At the DD-r2SCAN level, a Te-on-O substitution in monoclinic HfO2 (No. 14) (oxygen site having 4 hafnium neighbours, mean distance 2.20 Å, excess of spin-up over spin-down worth 1 μB at charge +5 and 0 μB at charge +4, charge +4 relaxed to a metastable form) (remark: it has rearranged away from the named sites; one charge is never the lowest (negative U); an unsure charge correction; the host also self-traps holes; such barriers missed their lab check, and real ones can be far lower) shows an Eb,p (classical, CC diagram, q = +4 before capture) of 0.14 eV and a Marcus-theory energy barrier to hole capture, initial charge +4 of 0.10 eV.
At the DD-r2SCAN level, interstitial Ir in low quartz (SiO2) (total spin moment of 1 μB in the 0 charge state and 0 μB in the -1 charge state) (remark: such barriers missed their lab check, and real ones can be far lower) shows a classical barrier to electron trapping by the defect in charge state 0, from configuration-coordinate curves of 1.70 eV and a nonradiative electron capture barrier in the Marcus approximation, charge state 0 before capture of 0.71 eV.